According to r2SCAN meta-GGA, Hf4GaGe (space group I422, #97) has an ε1 at 633 nm of 4.2 and an imaginary part of the relative permittivity at 633 nm of 13.
At the r2SCAN meta-GGA level, CmPt2 (space group Fd-3m, #227) shows an ε1 at 633 nm of 4.4 and an imaginary part of the relative permittivity at 633 nm of 29.
At the r2SCAN meta-GGA level, Ca2IrCu (space group P4/mmm) shows an ε1 at 633 nm of -13 and an imaginary part of the relative permittivity at 633 nm of 12.
At the r2SCAN meta-GGA level, MgIr2B2 (space group I4/mmm) shows an ε1 at 633 nm of 19 and an imaginary part of the relative permittivity at 633 nm of 18.
At the r²SCAN+rVV10 level, La3SnSb2 (space group Immm, #71) shows an ε1 at 633 nm of 4.4 and an imaginary part of the relative permittivity at 633 nm of 8.9.
At the r2SCAN meta-GGA level, HfMn2 (space group R-3m) shows an ε1 at 633 nm of 2.4 and an imaginary part of the relative permittivity at 633 nm of 24.
According to r2SCAN meta-GGA, VCuZn (space group Cmme, #67) has an ε1 at 633 nm of -2.4 and an imaginary part of the relative permittivity at 633 nm of 27.
At the r2SCAN meta-GGA level, YZrZn17 (space group R3m, #160) shows an ε1 at 633 nm of 4.2 and an imaginary part of the relative permittivity at 633 nm of 29.
At the r2SCAN meta-GGA level, Sr2PdSn (space group Amm2, #38) shows an ε1 at 633 nm of -3.2 and an imaginary part of the relative permittivity at 633 nm of 9.7.
According to r2SCAN meta-GGA, Hf5CuSb3 (space group P63/mcm) has an ε1 at 633 nm of 5.1 and an imaginary part of the relative permittivity at 633 nm of 21.
According to r2SCAN meta-GGA, V2CoPt (space group P4/mmm, #123) has an ε1 at 633 nm of -1.3 and an imaginary part of the relative permittivity at 633 nm of 34.
According to r2SCAN meta-GGA, NiBe (space group Pm-3m) has an ε1 at 633 nm of -4.9 and an imaginary part of the relative permittivity at 633 nm of 17.
At the r²SCAN+rVV10 level, Ag3SnTe4 (space group I-42m, #121) shows an ε1 at 633 nm of 3.4 and an imaginary part of the relative permittivity at 633 nm of 4.9.
According to r2SCAN meta-GGA, BaCuMg2S4 (space group Cmcm) has an ε1 at 633 nm of 3.1 and an imaginary part of the relative permittivity at 633 nm of 1.7.
At the r2SCAN meta-GGA level, La3Pd3Al (space group Cmcm) shows an ε1 at 633 nm of -7.8 and an imaginary part of the relative permittivity at 633 nm of 15.
At the r2SCAN meta-GGA level, ScAuSi (space group P6_3mc, #186) shows an ε1 at 633 nm of 17 and an imaginary part of the relative permittivity at 633 nm of 25.